DFT results

Calculations on Ru8PdZn7Sb8 (space group Fm-3m) with r²SCAN+rVV10 yield a volume per atom of 17.7 A^3/atom. Calculations on the (01-12) face of YAl2Si2 (space group P-3m1) with DFT-r2SCAN yield a surface energy σ of 0.88 J/m^2. Calculations on Cs8(SH)4(SeH)3(OH) (space group Pm) (no spin) with r²SCAN+rVV10 yield a heat of formation of -0.98 eV per atom. Calculations on LiCa2ZnAsTe2 (space group R3m) with DFT-HSE06 yield a heat of formation of -1.28 eV per atom.